Calculated properties

[HSE06 ΔSCF on r2SCAN+rVV10 geometries] (101) surface of α-cristobalite SiO₂ with a single-silanol density of 4.9 nm⁻², O atom (in CH3Cl2HfO; bonded to C and Hf; accepting an H bond from O) of the adsorbed product of the step O-HfCl3* + MeOH → O-HfCl2(OMe)* + HCl (earlier: HfCl4 binds at O-H and loses Cl as HCl), surface concentration Γ = 0.61 nm⁻² (remark: its lab check passed, but had no case like this; the product may have lower forms): BE(O 1s) relative to E_vac of the surface prior to adsorption (single-line experimental calibration) = 537.41 eV, O 1s binding energy shift relative to the substrate peak = -0.55 eV